We ran DFT (LDA) on TaScGe<sub>4</sub> (space group F222) and found that its density of states within about 0.4 eV of the Fermi energy is 0.373 states/eV per atom.
When a (11-20)-oriented hexagonal hafnium diboride surface (6.3 Å film) is calculated with vdW-DF, the work function φ is 4.11 eV. When HfB2 (P6/mmm) is measured, the work function is 3.83 eV.
When a (111)-oriented ScMg<sub>3</sub> surface (space group Pm-3m) (5.2 Å film) is calculated with DFT-PBEsol, the density of states within about 0.2 eV of the Fermi energy is 1.329 states/eV per atom.
We ran PET-OMat-S+D3(BJ) (machine-learned potential) on a freestanding sheet of monoclinic indium monoselenide (space group C2/m) (1 layer) and found that its energy of cleavage is 0.44 J/m².